Q: What does HSE06 on r2SCAN+rVV10 geometries give for a 5-layer stack of MoS2 in AbA BcB CaC AbA CaC stacking (sites lettered from the bottom, anions in capitals) (remark: not checked against measurements)?
A: The conduction band minimum relative to the vacuum above (at K) is -4.317 eV, the share of the conduction band minimum on layer 1 from the bottom is 100 %, the share of the conduction band minimum on layer 2 from the bottom is 0.00 %, the share of the conduction band minimum on layer 3 from the bottom is 0.00 %, the share of the conduction band minimum on layer 4 from the bottom is 0.00 % and the share of the conduction band minimum on layer 5 from the bottom is 0.00 %.

Q: What does rev-vdW-DF2 with spin-orbit coupling give for a 5-layer stack of WS2 in AbA BcB CaC AcA CaC stacking (sites lettered from the bottom, anions in capitals) (remark: not checked against measurements)?
A: The conduction band minimum relative to the vacuum above (at 0.53 of the way from Γ to K) is -4.424 eV, the share of the conduction band minimum on layer 1 from the bottom is 32 %, the share of the conduction band minimum on layer 2 from the bottom is 39 %, the share of the conduction band minimum on layer 3 from the bottom is 21 %, the share of the conduction band minimum on layer 4 from the bottom is 5 % and the share of the conduction band minimum on layer 5 from the bottom is 2 %.

Q: What does rev-vdW-DF2 with spin-orbit coupling give for a 5-layer stack of BN in Ab Bc Cb Bc Cb stacking (sites lettered from the bottom, anions in capitals) (remark: not checked against measurements)?
A: The conduction band minimum relative to the vacuum above (at M) is -1.820 eV, the share of the conduction band minimum on layer 1 from the bottom is 5 %, the share of the conduction band minimum on layer 2 from the bottom is 22 %, the share of the conduction band minimum on layer 3 from the bottom is 40 %, the share of the conduction band minimum on layer 4 from the bottom is 26 % and the share of the conduction band minimum on layer 5 from the bottom is 6 %.

Task: estimate the r2SCAN+rVV10 result for a 5-layer stack of WSe2 in AbA BaB CbC BaB AbA stacking (sites lettered from the bottom, anions in capitals) (remark: not checked against measurements).
Answer: conduction band minimum relative to the vacuum above (at 0.53 of the way from Γ to K) -3.842 eV, share of the conduction band minimum on layer 1 from the bottom 9 %, share of the conduction band minimum on layer 2 from the bottom 23 %, share of the conduction band minimum on layer 3 from the bottom 36 %, share of the conduction band minimum on layer 4 from the bottom 23 % and share of the conduction band minimum on layer 5 from the bottom 9 %